Q: What does DFT-PBEsol give for ordered MgSe$_{0.6}$Te$_{0.4}$ (space group R3m)?
A: The elastic Debye temperature θ$_{D}$ is 213.0 K.